First-principles data

beta-Ga2O3 (010) (clean surface), C atom (in C4F5; bonded to F and 2 C, and to Ga of the surface) of reacted hexafluorobutadiene (split into F (on Ga) and C4F5 (on Ga and O)), surface coverage 0.73 nm⁻² by r²SCAN+rVV10 (remark: the surface is metastable, as it has a lower form; other products may be lower) => bond length C-F 1.36 Å, shortest bond length C-C 1.49 Å, longest bond length C-C 1.59 Å, bond length C-Ga (to the surface) 2.05 Å, height above the adsorbate-free surface's top heavy atom 1.7 Å